Calculated properties

HSE06 hybrid DFT gives N on Si's site next to interstitial O in diamond cubic Si (Fd-3m) (net spin 1 μB at charge 0 and 0 μB at charge -1) a trap level Et − Ev (-/0) of 0.97 eV and a trap depth Ec − Et (-/0) of 0.17 eV.
HSE06 hybrid DFT predicts that C on Si's site next to Hf on Si's site in β-Si3N4 (P63/m) (net spin 1 μB at charge -1 and 0 μB at charge -2) (remark: it has rearranged away from the named sites) has a trap level Et − Ev (2-/-) of 3.88 eV and a trap depth Ec − Et (2-/-) of 1.88 eV.
r2SCAN+rVV10 gives an adatom of Cs on free-standing monolayer 2H-WSe2 (remark: a shallow level, mostly set by the cell's size; depends on the cell's size; such values missed their lab check) a trap level Et − Ev (0/+) of 1.36 eV, a trap depth Ec − Et (0/+) of 0.35 eV and a vacuum-referenced (+1/0) charge transition level of -3.99 eV.
HSE06 hybrid DFT predicts that Au on Mg's site in MgO (Fm-3m) (net spin 1 μB at charge 0 and 0 μB at charge -1) has a trap level Et − Ev (-/0) of 3.42 eV and a trap depth Ec − Et (-/0) of 3.12 eV.
DD-r2SCAN predicts that the (O(i)–Be(Si)) defect complex in 4H-SiC (P6_3mc) (lowest-energy structure taken separately for each charge) (remark: its two charges lie on unlike sites or axes; not checked against measurements) has a trap level Et − Ev (2-/-) of 2.06 eV, a pressure derivative of the (-1/-2) level position above the valence-band maximum of -3 meV/GPa and a rate of change with pressure of EC − ET for the (-1/-2) level of 6 meV/GPa.
r2SCAN meta-GGA predicts that the (Lu(Hf)–In(Hf)) defect complex in monoclinic HfO2 (total magnetic moment 1 μB for q = -1 and 0 μB for q = -2, metastable configuration at q = -2) (remark: one charge is never the lowest (negative U); the pair isn't bound at some charges; this method missed its lab check) has a trap level Et − Ev (2-/-) of 0.36 eV and a trap depth Ec − Et (2-/-) of 4.22 eV.
r2SCAN with HSE06 band edges gives the Cl(P) defect in GaAl3P4 (P-43m) (ordered alloy) (remark: a charge may not be stable) a trap level Et − Ev (+/2+) of 1.80 eV, a trap depth Ec − Et (+/2+) of 0.51 eV, a trap level Et − Ev (0/+) of 1.90 eV and a trap depth Ec − Et (0/+) of 0.41 eV.
HSE06 hybrid DFT gives Cl on N's site beside Cl on N's site in free-standing monolayer h-BN (remark: the same atoms are lower as another defect; such values missed their lab check) a trap level Et − Ev (-/0) of 4.68 eV and a vacuum-referenced (0/-1) charge transition level of -1.89 eV.
HSE06 hybrid DFT gives the (V(N)–V(Al)) defect complex in AlN (total magnetic moment 1 μB for q = +3 and 0 μB for q = +2, metastable configuration at q = +2) (remark: the spin is unsure; may be a broken-symmetry spin state) a trap level Et − Ev (2+/3+) of 0.46 eV and a trap depth Ec − Et (2+/3+) of 5.14 eV.
DD-RSH-CAM gives the Mo(i) defect in MgZn7Se8 (F-43m) (ordered alloy) (remark: a lower state may be missing; less sure for a partly filled d or f shell; this method missed its lab check) a trap level Et − Ev (2+/3+) of 1.06 eV, a trap depth Ec − Et (2+/3+) of 2.14 eV, a trap level Et − Ev (+/2+) of 1.82 eV, a trap depth Ec − Et (+/2+) of 1.38 eV, a trap level Et − Ev (0/+) of 2.71 eV and a trap depth Ec − Et (0/+) of 0.49 eV.
HSE06 on r2SCAN geometries predicts that an extra Ga atom in amorphous SiOₓ with x = 1.75 (mean over cells' lowest sites) (remark: not checked against measurements; the glass is a bond-switching model; a charge between them is left out, as it didn't stay on the guest) has a trap level Et − Ev (+/3+) of 0.45 eV.
r2SCAN with HSE06 band edges gives the Be(Zr) defect in HfZrO4 (P2_1) (ordered alloy) (remark: the host's gap may be too narrow; the carriers probably lie mostly on the host's atoms) a trap level Et − Ev (2+/3+) of 0.78 eV and a trap depth Ec − Et (2+/3+) of 4.93 eV.
DD-RSH-CAM predicts that the P(Ga) defect in Ga7AlAs8 (F-43m) (alloy with ordered site occupancy, 4a crystallographic site with 4 adjacent arsenic atoms, 2.46 Å away on average) (remark: spin-orbit coupling matters here, and is left out) has a trap level Et − Ev (+/2+) of 0.75 eV, a trap depth Ec − Et (+/2+) of 0.96 eV, a trap level Et − Ev (0/+) of 1.07 eV and a trap depth Ec − Et (0/+) of 0.64 eV.
DD-r2SCAN predicts that the (Sn(Zn)–Ag(Zn)) defect complex in ZnO (lowest-energy structure taken separately for each charge) (remark: not checked against measurements) has a trap level Et − Ev (+/2+) of 0.76 eV, a pressure derivative of the (+2/+1) level position above the valence-band maximum of -10 meV/GPa and a rate of change with pressure of EC − ET for the (+2/+1) level of 25 meV/GPa.
DD-RSH-CAM gives the Al(Ge) defect in rutile GeO2 (P4_2/mnm) (remark: a charge may not be stable; the host's gap may be too wide; this method missed its lab check) a trap level Et − Ev (0/+) of 1.24 eV and a trap depth Ec − Et (0/+) of 3.95 eV.
r2SCAN with HSE06 band edges gives the Be(Y) defect in rhombohedral YOF (remark: the host's gap may be too narrow; the carriers probably lie mostly on the host's atoms; this method missed its lab check) a trap level Et − Ev (-/+) of 1.44 eV and a trap depth Ec − Et (-/+) of 5.20 eV.
r2SCAN with HSE06 band edges gives Cd on Sn's site in rutile SnO2 (P42/mnm) (remark: the host's gap may be too narrow) a trap level Et − Ev (2-/-) of 1.79 eV and a trap depth Ec − Et (2-/-) of 1.06 eV.
HSE06 hybrid DFT gives Ni on La's site in hexagonal La2O3 (P-3m1) (net spin 2 μB at charge -1 and 1 μB at charge -2, in a metastable form at charge -2) (remark: it has rearranged away from the named sites) a trap level Et − Ev (2-/-) of 3.56 eV and a trap depth Ec − Et (2-/-) of 1.68 eV.
dielectric-dependent range-separated hybrid r2SCAN predicts that F_S in free-standing puckered monolayer GeS (remark: the same atoms are lower as another defect; such values missed their lab check) has a trap level Et − Ev (-/0) of 2.08 eV, a trap depth Ec − Et (-/0) of 1.38 eV and a vacuum-referenced (0/-1) charge transition level of -4.06 eV.
DD-RSH-CAM predicts that the Cr(i) defect in 2H-MoSe2 (P6_3/mmc) (remark: a lower state may be missing; a less sure level; may be too deep; less sure for a partly filled d or f shell; this method missed its lab check) has a trap level Et − Ev (0/+) of 1.19 eV and a trap depth Ec − Et (0/+) of 0.20 eV.
r2SCAN+rVV10 with HSE06 band edges predicts that the Ta(Cd) defect in Mg3CdTe4 (P-43m) (ordered alloy) (remark: spin-orbit coupling matters here, and is left out; less sure for a partly filled d or f shell; a charge may not be stable; an unsure finite-size correction; the host's gap may be too narrow) has a trap level Et − Ev (2+/3+) of 0.23 eV and a trap depth Ec − Et (2+/3+) of 2.53 eV.
DD-r2SCAN predicts that C on O's site next to a vacancy of O in alpha-quartz SiO2 (P3221) (net spin 0 μB at charge +2 and 1 μB at charge +1) (remark: an unsure charge correction) has a trap level Et − Ev (+/2+) of 2.55 eV and a trap depth Ec − Et (+/2+) of 8.03 eV.
DD-r2SCAN predicts that Ru on In's site in zinc-blende InP (F-43m) (net spin 1 μB at charge 0 and 2 μB at charge -1) has a trap level Et − Ev (-/0) of 1.31 eV and a trap depth Ec − Et (-/0) of 0.17 eV.
DD-r2SCAN gives the (Sr(La)–Hf(Al)) defect complex in rhombohedral perovskite LaAlO3 (lowest-energy structure taken separately for each charge) (remark: not checked against measurements) a trap level Et − Ev (0/+) of 0.53 eV.